Computed values

Q: What does HSE06 (partly with r²SCAN force constants) + T-matrix and Boltzmann transport give for a vacancy on N's site in beta-Si3N4 (P63/m) (6h N site, charge +1, no free-carrier scattering, averaged over directions) (remark: the same calculation in r2SCAN missed its lab check on dopants that give free carriers; the defect's scattering is probably a little low; this method makes the pure crystal's conductivity far too high; a defect's relative effect may be much too large; a lower structure may have been missed; this charge state may not be the stable one)?
A: The critical defect density nc for a 10% loss of lattice thermal conductivity (LTC) at 300 K is 4.1e+18 cm^-3 and the critical defect density nc for a 50% loss of lattice thermal conductivity (LTC) at 300 K is 6.1e+19 cm^-3.

Q: What does HSE06 (partly with r²SCAN force constants) + T-matrix and Boltzmann transport give for the I_C defect in C (Fd-3m, no. 227) (defects of charge +1, ignoring scattering from mobile carriers) (remark: the same calculation in r2SCAN missed its lab check on dopants that give free carriers; from a small supercell, whose images affect the defect strongly; the force constants are rough)?
A: The critical defect density nc for a 10% loss of lattice thermal conductivity (LTC) at 300 K is 6.9e+17 cm^-3 and the critical defect density nc for a 50% loss of lattice thermal conductivity (LTC) at 300 K is 1e+19 cm^-3.

Q: What does PBEsol (partly with r²SCAN force constants) + T-matrix and Boltzmann transport give for the Hf_B defect in BN (F-43m, no. 216) (defects of charge +1, ignoring scattering from mobile carriers) (remark: the same calculation in r2SCAN missed its lab check on dopants that give free carriers; the defect's scattering is probably a little low; from a small supercell, whose images affect the defect strongly)?
A: The critical defect density nc for a 10% loss of lattice thermal conductivity (LTC) at 300 K is 2.4e+18 cm^-3 and the critical defect density nc for a 50% loss of lattice thermal conductivity (LTC) at 300 K is 3.6e+19 cm^-3.

Q: What does HSE06 (partly with r²SCAN force constants) + T-matrix and Boltzmann transport give for the Na_Al defect in AlN (-2 charge state, excluding phonon scattering by free carriers, isotropic average) (remark: the same calculation in r2SCAN missed its lab check on dopants that give free carriers; the defect's scattering is probably a little low)?
A: The critical defect density nc for a 10% loss of lattice thermal conductivity (LTC) at 300 K is 7.1e+18 cm^-3 and the critical defect density nc for a 50% loss of lattice thermal conductivity (LTC) at 300 K is 1.1e+20 cm^-3.

Q: What does HSE06 (partly with r²SCAN force constants) + T-matrix and Boltzmann transport give for the Er_Ga defect in GaInZnO4 (R3m, no. 160) (direction-averaged, ordered cell, neutral charge state) (remark: the same calculation in r2SCAN missed its lab check; the real, disordered material conducts heat much less well)?
A: The critical defect density nc for a 10% loss of lattice thermal conductivity (LTC) at 300 K is 3.9e+19 cm^-3 and the critical defect density nc for a 50% loss of lattice thermal conductivity (LTC) at 300 K is 9.9e+20 cm^-3.

Task: estimate the HSE06 (partly with r²SCAN force constants) + T-matrix and Boltzmann transport result for the Sn_P defect in zinc-blende AlP (defects of charge -1, ignoring scattering from mobile carriers) (remark: the same calculation in r2SCAN missed its lab check on dopants that give free carriers; the defect's scattering is probably a little low).
Answer: critical defect density nc for a 10% loss of lattice thermal conductivity (LTC) at 300 K 2.3e+18 cm^-3 and critical defect density nc for a 50% loss of lattice thermal conductivity (LTC) at 300 K 5.6e+19 cm^-3

Q: What does HSE06 (partly with r²SCAN force constants) + T-matrix and Boltzmann transport give for the Hf_Ga defect in corundum-type Ga2O3 (+1 charge state, excluding phonon scattering by free carriers, isotropic average) (remark: the same calculation in r2SCAN missed its lab check on dopants that give free carriers; the defect's scattering is probably a little low)?
A: The critical defect density nc for a 10% loss of lattice thermal conductivity (LTC) at 300 K is 6.3e+19 cm^-3.

Task: estimate the r²SCAN + T-matrix and Boltzmann transport result for the Te_C defect in 4H-SiC (4H, C k site, neutral defect, directionally averaged) (remark: this method missed its lab check).
Answer: critical defect density nc for a 10% loss of lattice thermal conductivity (LTC) at 300 K 1e+18 cm^-3 and critical defect density nc for a 50% loss of lattice thermal conductivity (LTC) at 300 K 3.1e+19 cm^-3

Task: estimate the PBEsol (partly with r²SCAN force constants) + T-matrix and Boltzmann transport result for the As_i defect in sapphire (Al2O3) (+3 charge state, excluding phonon scattering by free carriers, isotropic average) (remark: the same calculation in r2SCAN missed its lab check on dopants that give free carriers; the defect's scattering is probably a little low).
Answer: critical defect density nc for a 10% loss of lattice thermal conductivity (LTC) at 300 K 1.6e+19 cm^-3 and critical defect density nc for a 50% loss of lattice thermal conductivity (LTC) at 300 K 2.6e+20 cm^-3

Task: estimate the r²SCAN + T-matrix and Boltzmann transport result for the Fe_In defect in InP (charge state -1, 4 unpaired electrons, free-carrier scattering neglected) (remark: this method missed its lab check on dopants that give free carriers; the defect's scattering is probably a little low; leaves out scattering by the defect's spin or reorientation).
Answer: critical defect density nc for a 10% loss of lattice thermal conductivity (LTC) at 300 K 9.5e+18 cm^-3 and critical defect density nc for a 50% loss of lattice thermal conductivity (LTC) at 300 K 1.4e+20 cm^-3

Task: estimate the r²SCAN + T-matrix and Boltzmann transport result for the Co_Ga defect in GaN (orientation-averaged, defect charge -1, spin moment 3 μB, neglecting scattering by free electrons and holes) (remark: this method missed its lab check on dopants that give free carriers; the defect's scattering is probably a little low; leaves out scattering by the defect's spin or reorientation).
Answer: critical defect density nc for a 10% loss of lattice thermal conductivity (LTC) at 300 K 3.7e+19 cm^-3 and critical defect density nc for a 50% loss of lattice thermal conductivity (LTC) at 300 K 5.5e+20 cm^-3

Q: What does r²SCAN + T-matrix and Boltzmann transport give for the Er_Ga defect in GaAs (charge-neutral) (remark: this method missed its lab check)?
A: The critical defect density nc for a 10% loss of lattice thermal conductivity (LTC) at 300 K is 3.2e+18 cm^-3 and the critical defect density nc for a 50% loss of lattice thermal conductivity (LTC) at 300 K is 8.4e+19 cm^-3.

Q: What does r²SCAN + T-matrix and Boltzmann transport give for the Bi_Si defect in zinc-blende Ge0.5Si0.5 (ordered cell, defect charge +1, scattering by free carriers not included) (remark: this method missed its lab check on dopants that give free carriers; the real, disordered material conducts heat much less well)?
A: The critical defect density nc for a 10% loss of lattice thermal conductivity (LTC) at 300 K is 5.7e+17 cm^-3 and the critical defect density nc for a 50% loss of lattice thermal conductivity (LTC) at 300 K is 2.6e+19 cm^-3.

Q: What does r²SCAN + T-matrix and Boltzmann transport give for the P_O defect in c-In2O3 (net charge +5, off-centre P in the optimised geometry, akin to an interstitial with an adjacent vacancy, scattering by mobile carriers omitted) (remark: this method missed its lab check on dopants that give free carriers; the defect's scattering is probably a little low; may not be converged in the phonon mesh; rough, as an atom is too loosely held to be harmonic)?
A: The critical defect density nc for a 10% loss of lattice thermal conductivity (LTC) at 300 K is 3.8e+18 cm^-3 and the critical defect density nc for a 50% loss of lattice thermal conductivity (LTC) at 300 K is 5.8e+19 cm^-3.

Task: estimate the PBEsol (partly with r²SCAN force constants) + T-matrix and Boltzmann transport result for Mg on Al's site in zinc-blende AlAs (F-43m) (charge -1, no free-carrier scattering) (remark: the same calculation in r2SCAN missed its lab check on dopants that give free carriers; the defect's scattering is probably a little low).
Answer: critical defect density nc for a 10% loss of lattice thermal conductivity (LTC) at 300 K 1.3e+19 cm^-3 and critical defect density nc for a 50% loss of lattice thermal conductivity (LTC) at 300 K 2e+20 cm^-3

Q: What does HSE06 (partly with r²SCAN force constants) + T-matrix and Boltzmann transport give for Sn on Mg's site in MgO (Fm-3m) (neutral) (remark: the same calculation in r2SCAN missed its lab check)?
A: The critical defect density nc for a 10% loss of lattice thermal conductivity (LTC) at 300 K is 1.6e+19 cm^-3 and the critical defect density nc for a 50% loss of lattice thermal conductivity (LTC) at 300 K is 2.4e+20 cm^-3.

Task: estimate the PBEsol (partly with r²SCAN force constants) + T-matrix and Boltzmann transport result for a vacancy on Zn's site in wurtzite ZnO (P63mc) (charge -2, no free-carrier scattering, averaged over directions) (remark: the same calculation in r2SCAN missed its lab check on dopants that give free carriers; the defect's scattering is probably a little low; a lower structure may have been missed; this charge state may not be the stable one; rough, as an atom is too loosely held to be harmonic).
Answer: critical defect density nc for a 10% loss of lattice thermal conductivity (LTC) at 300 K 6.1e+18 cm^-3 and critical defect density nc for a 50% loss of lattice thermal conductivity (LTC) at 300 K 8.2e+19 cm^-3

Q: What does r²SCAN + T-matrix and Boltzmann transport give for the C_i defect in Si (q = +1, S = 1/2, no scattering by free electrons or holes) (remark: this method missed its lab check on dopants that give free carriers; leaves out scattering by the defect's spin or reorientation)?
A: The critical defect density nc for a 10% loss of lattice thermal conductivity (LTC) at 300 K is 4.9e+18 cm^-3 and the critical defect density nc for a 50% loss of lattice thermal conductivity (LTC) at 300 K is 8.7e+19 cm^-3.

Q: What does PBEsol (partly with r²SCAN force constants) + T-matrix and Boltzmann transport give for interstitial N in cubic BAs (F-43m) (charge +1, no free-carrier scattering) (remark: the same calculation in r2SCAN missed its lab check on dopants that give free carriers; from a small supercell, whose images affect the defect strongly; rough, as an atom is too loosely held to be harmonic; rough, as its distortion may be an artifact of one k-point)?
A: The critical defect density nc for a 10% loss of lattice thermal conductivity (LTC) at 300 K is 6.1e+17 cm^-3 and the critical defect density nc for a 50% loss of lattice thermal conductivity (LTC) at 300 K is 6.4e+18 cm^-3.

Q: What does HSE06 (partly with r²SCAN force constants) + T-matrix and Boltzmann transport give for the F_i defect in InAs (defects of charge -1, ignoring scattering from mobile carriers) (remark: the same calculation in r2SCAN missed its lab check on dopants that give free carriers; the defect's scattering is probably a little low)?
A: The critical defect density nc for a 10% loss of lattice thermal conductivity (LTC) at 300 K is 1.3e+19 cm^-3 and the critical defect density nc for a 50% loss of lattice thermal conductivity (LTC) at 300 K is 2.9e+20 cm^-3.